| Compound | Case | Method | Remark | Result |
|---|---|---|---|---|
| bare Al(111) | ordered monolayer of the thiol C18H38S (R-SH → RS* + ½ H2, R = octadecyl) | rev-vdW-DF2 | not checked against measurements; a thicker slab binds a little more weakly; a small difference, which magnifies errors | grafting energy per additional molecule between grafting densities of 3.63 and 4.15 nm⁻² (negative = favourable) -1.9 eV; grafting energy per additional molecule between grafting densities of 4.15 and 4.84 nm⁻² (negative = favourable) -2.4 eV |
| bare monoclinic ZrO2(-111) | ordered monolayer of the thiol C11H22S (R-SH → RS* + H*, R = undec-10-enyl, H* on a surface anion) | optB88-vdW on rev-vdW-DF2 geometries | not checked against measurements; a small difference, which magnifies errors; at one density or more, protons moved, so the layer isn't quite the equation's product | grafting energy per additional molecule between grafting densities of 2.25 and 4.51 nm⁻² (negative = favourable) -1.9 eV |
| clean W(110) | ordered monolayer of the carboxylic acid C13H23F3O2 (R-COOH → RCOO* + ½ H2, R = 12,12,12-trifluorododecyl) | BEEF-vdW on rev-vdW-DF2 geometries | not checked against measurements; a small difference, which magnifies errors; at one density or more, a carboxylate has bent over, and binds through its carbon too | grafting energy per additional molecule between grafting densities of 3.54 and 4.04 nm⁻² (negative = favourable) -2.6 eV; grafting energy per additional molecule between grafting densities of 4.04 and 4.72 nm⁻² (negative = favourable) -1.1 eV |
| bare GaN(10-10) | ordered monolayer of the carboxylic acid C8H8O2 (R-COOH → RCOO* + H*, R = benzyl, H* on a surface anion) | rev-vdW-DF2 | not checked against measurements; a small difference, which magnifies errors | grafting energy per additional molecule between grafting densities of 2.43 and 3.04 nm⁻² (negative = favourable) -3.7 eV; grafting energy per additional molecule between grafting densities of 3.04 and 4.06 nm⁻² (negative = favourable) -2.4 eV |
| clean Cu(110) | ordered monolayer of the amine C6H7N (R-NH2 → RNH2*, R = phenyl) | BEEF-vdW on rev-vdW-DF2 geometries | not checked against measurements; a thicker slab binds a little more weakly; a small difference, which magnifies errors | grafting energy per additional molecule between grafting densities of 3.19 and 3.72 nm⁻² (negative = favourable) -0.5 eV; grafting energy per additional molecule between grafting densities of 3.72 and 4.46 nm⁻² (negative = favourable) 0.0 eV |
| clean Ru(0001) | ordered monolayer of the sulfonic acid C6H6O3S (R-SO3H → RSO3* + ½ H2, R = phenyl) | BEEF-vdW on rev-vdW-DF2 geometries | not checked against measurements; a small difference, which magnifies errors | grafting energy per additional molecule between grafting densities of 3.17 and 3.97 nm⁻² (negative = favourable) -2.4 eV; grafting energy per additional molecule between grafting densities of 3.97 and 4.54 nm⁻² (negative = favourable) -0.4 eV |
| clean Ir(111) | ordered monolayer of the thiol C6H5F9S (R-SH → RS* + ½ H2, R = 1H,1H,2H,2H-perfluorohexyl) | BEEF-vdW on rev-vdW-DF2 geometries | not checked against measurements; a thicker slab probably binds a little more strongly; a small difference, which magnifies errors | grafting energy per additional molecule between grafting densities of 2.24 and 2.62 nm⁻² (negative = favourable) -2.5 eV; grafting energy per additional molecule between grafting densities of 2.62 and 3.14 nm⁻² (negative = favourable) -1.4 eV |
| clean Pt(111) | ordered monolayer of the phosphonic acid C12H27O3P (R-PO(OH)2 → RPO3H* + ½ H2, R = dodecyl) | r2SCAN+rVV10 on rev-vdW-DF2 geometries | not checked against measurements; a small difference, which magnifies errors | grafting energy per additional molecule between grafting densities of 3.75 and 4.28 nm⁻² (negative = favourable) -1.4 eV |
| bare SnO2(110) in the rutile structure | ordered monolayer of the phosphonic acid C11H26NO3P (R-PO(OH)2 → RPO3H* + H*, R = 11-aminoundecyl, H* on a surface anion) | rev-vdW-DF2 | not checked against measurements; sensitive to the slab's thickness; a small difference, which magnifies errors; at one density or more, not every molecule is bonded to the surface; at one density or more, a proton has passed between the heads, so the equation gives their average form | grafting energy per additional molecule between grafting densities of 3.11 and 4.66 nm⁻² (negative = favourable) -2.2 eV |
| bare Ni(111) | ordered monolayer of the thiol C12H26S (R-SH → RS* + ½ H2, R = dodecyl) | BEEF-vdW on rev-vdW-DF2 geometries | not checked against measurements; a small difference, which magnifies errors | grafting energy per additional molecule between grafting densities of 3.85 and 4.81 nm⁻² (negative = favourable) -2.1 eV |
| bare RuO2(110) | ordered monolayer of the amine C12H27N (R-NH2 → RNH2*, R = dodecyl) | BEEF-vdW on rev-vdW-DF2 geometries | not checked against measurements; r2SCAN+rVV10's magnetism here may be an artefact; a small difference, which magnifies errors; at one density or more, without spin, though the layer may be magnetic | grafting energy per additional molecule between grafting densities of 2.55 and 3.40 nm⁻² (negative = favourable) -1.4 eV |
| bare α-Al2O3(1-102) | ordered monolayer of the amine C8H19N (R-NH2 → RNH2*, R = octyl) | rev-vdW-DF2 | not checked against measurements; a small difference, which magnifies errors | grafting energy per additional molecule between grafting densities of 2.74 and 4.11 nm⁻² (negative = favourable) -2.4 eV |
| bare m-HfO2(001) surface | ordered monolayer of the carboxylic acid C7HF5O2 (R-COOH → RCOO* + H*, R = pentafluorophenyl, H* on a surface anion) | BEEF-vdW on rev-vdW-DF2 geometries | not checked against measurements; the surface may rebuild to a lower form; a small difference, which magnifies errors; at one density or more, includes a rearrangement of the surface | grafting energy per additional molecule between grafting densities of 2.53 and 3.79 nm⁻² (negative = favourable) -1.5 eV |
| bare TiO2(110) in the rutile structure | ordered monolayer of the thiol C11H24S (R-SH → RS* + H*, R = undecyl, H* on a surface anion) | rev-vdW-DF2 | not checked against measurements; sensitive to the slab's thickness; a small difference, which magnifies errors; at one density or more, protons moved, so the layer isn't quite the equation's product | grafting energy per additional molecule between grafting densities of 2.61 and 3.49 nm⁻² (negative = favourable) -1.5 eV |
| bare rutile GeO2(110) | ordered monolayer of the amine C8H19N (R-NH2 → RNH2*, R = octyl) | rev-vdW-DF2 | not checked against measurements; sensitive to the slab's thickness; a small difference, which magnifies errors | grafting energy per additional molecule between grafting densities of 2.80 and 3.74 nm⁻² (negative = favourable) -1.3 eV |
| adsorbate-free ZrN(100) | ordered monolayer of the phosphonic acid C12H27O3P (R-PO(OH)2 → RPO3H* + ½ H2, R = dodecyl) | rev-vdW-DF2 | not checked against measurements; a small difference, which magnifies errors | grafting energy per additional molecule between grafting densities of 3.18 and 3.82 nm⁻² (negative = favourable) -4.9 eV; grafting energy per additional molecule between grafting densities of 3.82 and 4.77 nm⁻² (negative = favourable) -4.7 eV |
| clean Ta(110) | ordered monolayer of the sulfonic acid C6H6O3S (R-SO3H → RSO3* + ½ H2, R = phenyl) | rev-vdW-DF2 | not checked against measurements; a small difference, which magnifies errors; at one density or more, a ring has leant over, and binds through its carbons | grafting energy per additional molecule between grafting densities of 3.72 and 4.35 nm⁻² (negative = favourable) 1.4 eV |
| adsorbate-free AlN(10-10) | ordered monolayer of the amine C12H27N (R-NH2 → RNH2*, R = dodecyl) | BEEF-vdW on rev-vdW-DF2 geometries | not checked against measurements; a small difference, which magnifies errors; at one density or more, protons moved, so the layer isn't quite the equation's product | grafting energy per additional molecule between grafting densities of 2.59 and 3.24 nm⁻² (negative = favourable) -2.7 eV; grafting energy per additional molecule between grafting densities of 3.24 and 4.32 nm⁻² (negative = favourable) -2.4 eV |
| adsorbate-free MgO(100) | ordered monolayer of the sulfonic acid C12H26O3S (R-SO3H → RSO3* + H*, R = dodecyl, H* on a surface anion) | r2SCAN+rVV10 on rev-vdW-DF2 geometries | not checked against measurements; a small difference, which magnifies errors | grafting energy per additional molecule between grafting densities of 3.25 and 3.79 nm⁻² (negative = favourable) -1.5 eV; grafting energy per additional molecule between grafting densities of 3.79 and 4.55 nm⁻² (negative = favourable) -4.6 eV |
| bare TiN(100) | ordered monolayer of the sulfonic acid C10H5F17O3S (R-SO3H → RSO3* + ½ H2, R = 1H,1H,2H,2H-perfluorodecyl) | optB88-vdW on rev-vdW-DF2 geometries | not checked against measurements; a small difference, which magnifies errors | grafting energy per additional molecule between grafting densities of 2.80 and 3.20 nm⁻² (negative = favourable) -3.9 eV; grafting energy per additional molecule between grafting densities of 3.20 and 3.74 nm⁻² (negative = favourable) -4.4 eV |
| H-passivated Ge(111) surface with one H per top-layer Ge | ordered monolayer of the alkyne C20H38 (Ge-H* + R-C≡CH → Ge-CH=CHR*, R = octadecyl) | r2SCAN+rVV10 on rev-vdW-DF2 geometries | not checked against measurements; a small difference, which magnifies errors | grafting energy per additional molecule between grafting densities of 3.61 and 4.81 nm⁻² (negative = favourable) -3.8 eV |
| bare WC(0001), ending in W | ordered monolayer of the amine C10H6F17N (R-NH2 → RNH2*, R = 1H,1H,2H,2H-perfluorodecyl) | r2SCAN+rVV10 on rev-vdW-DF2 geometries | not checked against measurements; a small difference, which magnifies errors | grafting energy per additional molecule between grafting densities of 2.28 and 2.73 nm⁻² (negative = favourable) -2.1 eV; grafting energy per additional molecule between grafting densities of 2.73 and 3.42 nm⁻² (negative = favourable) -2.2 eV |
| bare wurtzite ZnO(10-10) | ordered monolayer of the thiol C11H24S (R-SH → RS* + H*, R = undecyl, H* on a surface anion) | r2SCAN+rVV10 on rev-vdW-DF2 geometries | not checked against measurements; a small difference, which magnifies errors | grafting energy per additional molecule between grafting densities of 2.98 and 3.98 nm⁻² (negative = favourable) -2.6 eV; grafting energy per additional molecule between grafting densities of 3.98 and 4.47 nm⁻² (negative = favourable) -1.9 eV |
| pristine Ta-terminated θ-TaN (0001) surface | ordered monolayer of the amine C12H27N (R-NH2 → RNH2*, R = dodecyl) | BEEF-vdW on rev-vdW-DF2 geometries | not checked against measurements; the uncoated surface has a lower, rebuilt form; a small difference, which magnifies errors | grafting energy per additional molecule between grafting densities of 3.84 and 4.48 nm⁻² (negative = favourable) -1.8 eV; grafting energy per additional molecule between grafting densities of 4.48 and 5.38 nm⁻² (negative = favourable) 0.2 eV |
| adsorbate-free RuAl(110) | ordered monolayer of the sulfonic acid C6H6O3S (R-SO3H → RSO3* + ½ H2, R = phenyl) | r2SCAN+rVV10 on rev-vdW-DF2 geometries | not checked against measurements; r2SCAN+rVV10's magnetism here may be an artefact; a small difference, which magnifies errors; at one density or more, a ring has leant over, and binds through its carbons | grafting energy per additional molecule between grafting densities of 3.19 and 3.99 nm⁻² (negative = favourable) -1.2 eV |
| bare m-WO3(001) surface | ordered monolayer of the carboxylic acid C8H8O2 (R-COOH → RCOO* + H*, R = benzyl, H* on a surface anion) | BEEF-vdW on rev-vdW-DF2 geometries | not checked against measurements; a small difference, which magnifies errors; at one density or more, protons moved, so the layer isn't quite the equation's product | grafting energy per additional molecule between grafting densities of 1.84 and 3.69 nm⁻² (negative = favourable) -1.2 eV |
| bare Au(111) | ordered monolayer of the amine C6H7N (R-NH2 → RNH2*, R = phenyl) | r2SCAN+rVV10 on rev-vdW-DF2 geometries | not checked against measurements; without the herringbone reconstruction; a small difference, which magnifies errors; at one density or more, not every molecule is bonded to the surface | grafting energy per additional molecule between grafting densities of 3.43 and 3.92 nm⁻² (negative = favourable) -1.5 eV |
| H-passivated Si(110) surface with one H per top-layer Si | ordered monolayer of the alkyne C10H18 (Si-H* + R-C≡CH → Si-CH=CHR*, R = octyl) | rev-vdW-DF2 | not checked against measurements; a small difference, which magnifies errors | grafting energy per additional molecule between grafting densities of 3.19 and 4.79 nm⁻² (negative = favourable) -2.5 eV |
| clean Pd(111) | ordered monolayer of the amine C6H7N (R-NH2 → RNH2*, R = phenyl) | BEEF-vdW on rev-vdW-DF2 geometries | not checked against measurements; r2SCAN+rVV10's magnetism here may be an artefact; a small difference, which magnifies errors; at one density or more, not every molecule is bonded to the surface; at one density or more, without spin, though the layer may be magnetic | grafting energy per additional molecule between grafting densities of 4.36 and 5.09 nm⁻² (negative = favourable) 0.8 eV |
| clean Co(0001) | ordered monolayer of the sulfonic acid C10H5F17O3S (R-SO3H → RSO3* + ½ H2, R = 1H,1H,2H,2H-perfluorodecyl) | optB88-vdW on rev-vdW-DF2 geometries | not checked against measurements; a small difference, which magnifies errors | grafting energy per additional molecule between grafting densities of 2.72 and 3.17 nm⁻² (negative = favourable) -2.6 eV; grafting energy per additional molecule between grafting densities of 3.17 and 3.81 nm⁻² (negative = favourable) -3.1 eV |
| bare tetragonal SrTiO3(001), SrO-ended | ordered monolayer of the thiol C6H6S (R-SH → RS* + H*, R = phenyl, H* on a surface anion) | rev-vdW-DF2 | not checked against measurements; a small difference, which magnifies errors; at one density or more, protons moved, so the layer isn't quite the equation's product | grafting energy per additional molecule between grafting densities of 3.30 and 4.95 nm⁻² (negative = favourable) -1.0 eV |
| bare Rh(111) | ordered monolayer of the thiol C6H5F9S (R-SH → RS* + ½ H2, R = 1H,1H,2H,2H-perfluorohexyl) | BEEF-vdW on rev-vdW-DF2 geometries | not checked against measurements; a small difference, which magnifies errors | grafting energy per additional molecule between grafting densities of 2.30 and 2.68 nm⁻² (negative = favourable) -2.8 eV; grafting energy per additional molecule between grafting densities of 2.68 and 3.22 nm⁻² (negative = favourable) -2.1 eV |